Computed values

revPBE predicts that the (001) surface of TiAl4 (Immm) (21.1 Å film) (remark: doubtful: it includes the strain energy of another functional's geometry) has a surface energy σ of 1.22 J/m².